Calculated properties

We ran DFT (r2SCAN) on CuMn2S4 (Fd-3m) and found that its computed total gap width in the non-metallic spin channel is 0.43 eV. When LaCu3Rh4O12 (Im-3) is calculated with r²SCAN+U, the computed total gap width in the non-metallic spin channel is 1.12 eV. When BaAgCu2F8 (I-4) is calculated with DFT (r2SCAN), the computed total gap width in the non-metallic spin channel is 1.08 eV. We ran r²SCAN+U on AgScCr2O7 (C2) and found that its computed total gap width in the non-metallic spin channel is 1.99 eV. We ran DFT (r2SCAN) on AgRh5S8 (F-43m) and found that its computed total gap width in the non-metallic spin channel is 0.32 eV. We ran DFT (r2SCAN) on monoclinic SrAgRu<sub>2</sub>O<sub>8</sub> (C2/m, no. 12) and found that its computed total gap width in the non-metallic spin channel is 1.53 eV. We ran r²SCAN+U on triclinic Mn<sub>2</sub>Fe<sub>3</sub>Sn(PO<sub>4</sub>)<sub>6</sub> (P1, no. 1) and found that its computed total gap width in the non-metallic spin channel is 2.78 eV. When cubic RbAg<sub>4</sub>Cu<sub>3</sub>F<sub>12</sub> (Im-3, no. 204) is calculated with DFT (r2SCAN), the computed total gap width in the non-metallic spin channel is 2.28 eV. When tetragonal Rb<sub>2</sub>CrI<sub>4</sub> (I4/mmm, no. 139) is calculated with r²SCAN+U+rVV10, the computed total gap width in the non-metallic spin channel is 4.07 eV. We ran r²SCAN+rVV10 on rhombohedral Rb<sub>4</sub>KCe<sub>3</sub>Se<sub>8</sub> (R-3m, no. 166) and found that its computed total gap width in the non-metallic spin channel is 1.48 eV. We ran r²SCAN+U on monoclinic CaY<sub>3</sub>Mn<sub>4</sub>O<sub>12</sub> (Pm, no. 6) and found that its computed total gap width in the non-metallic spin channel is 4.01 eV. When cubic Cs<sub>4</sub>KHg<sub>3</sub>F<sub>12</sub> (Im-3m, no. 229) is calculated with DFT (r2SCAN), the computed total gap width in the non-metallic spin channel is 3.09 eV.